Calculated properties

Crystal & Space group & System & Method & Result \\
\hline
Sr2Co3O5 & Immm & - & rigid-ion Morse (force field) & lowest Γ-point phonon frequency excluding acoustic modes (imaginary reported as negative) 62.52 cm-1 \\
MgCd$_{2}$S$_{3}$ & P3m1 & -3% (0001) biaxial strain & LDA & strain-induced change in total energy 13.30 meV atom⁻¹; mean in-plane stress σ$_{∥}$ (positive = tensile) -3.087 GPa \\
ZrTiZn$_{4}$ & F$\bar{4}$3m & +2.25% (001) biaxial strain & PET-OMat-S (machine-learned potential) & volume per atom 16.5 A^3/atom \\
YAlO2S & P4mm & - & PET-OMAD-S (machine-learned potential) & G$_{VRH}$ 60.12 GPa; Hill Young's modulus E$_{H}$ 154.2 GPa; stiffness matrix element C11 241.0 GPa; stiffness matrix element C12 110.5 GPa; stiffness matrix element C13 58.86 GPa; stiffness matrix element C33 162.3 GPa \\
SrYPt$_{2}$Zn$_{2}$ & P$\bar{3}$m1 & - & LDA & formation energy per atom -0.80 eV/atom \\
Mg$_{2}$Cd$_{2}$Se$_{3}$S & P1 & - & r2SCAN & conduction-band effective mass 0.18 m₀ \\
Cr$_{6}$AlGaN$_{2}$ & Fm$\bar{3}$m & - & r2SCAN & volume per atom 10.9 A^3/atom \\
Ag$_{2}$HgGeS$_{3}$Te & Cm & - & optPBE-vdW & G$_{VRH}$ 12.75 GPa; Hill Young's modulus E$_{H}$ 34.35 GPa; isotropic Poisson ratio (VRH) 0.347; aggregate compressional wave velocity V$_{P}$ 3.096 km s⁻¹; aggregate shear-wave velocity V$_{S}$ 1.500 km s⁻¹; θ$_{D}$ from the mean sound velocity 169.2 K \\